Computed values

At the r2SCAN molecular dynamics level, the recoil ejection of OSiF3 from the surface of α-cristobalite SiO2(101) with 4.9 F per nm², then modified (O replaced by 2 F: 3.7 per nm²) (one run with OSiF3 recoiling as a unit at an initial 13.1 eV along the outward normal, bound to the surface by 1 O–Si bond, its O starting 2.54 Å below the uppermost atom, 1.63 nm² supercell at 0 K) shows a force pulling the OSiF3 fragment back toward the surface at 11.96 fs of 5.33 eV/Å, a force pulling the OSiF3 fragment back toward the surface at 22.94 fs of 5.77 eV/Å, a force pulling the OSiF3 fragment back toward the surface at 37.41 fs of 5.82 eV/Å, a force pulling the OSiF3 fragment back toward the surface at 53.76 fs of 4.56 eV/Å, a force pulling the OSiF3 fragment back toward the surface at 80.18 fs of 0.40 eV/Å and a force pulling the OSiF3 fragment back toward the surface at 106.7 fs of 0.07 eV/Å.